Computed values

Compound, Case, Theory, Remark, Number of delocalised electrons contributed per dopant
"H-doped SnO₂ (P42/mnm, 3.12% of O sites substituted, 1.7×10²¹ cm⁻³)", "periodic array of neutral dopants, at the undoped r2SCAN lattice, no spin-orbit coupling", DFT-r2SCAN, not checked against measurements, 1
β-Ga2O3 (C2/m) with H on 1.67% of the O sites (9.5×10²⁰ cm⁻³), "periodic array of neutral dopants, site beside 3 Ga (1 of them tetrahedral), at the undoped r2SCAN lattice, site symmetry m, no spin-orbit coupling", TASK on r2SCAN geometries, "not checked against measurements; another form is close in energy, and other methods may prefer it", 1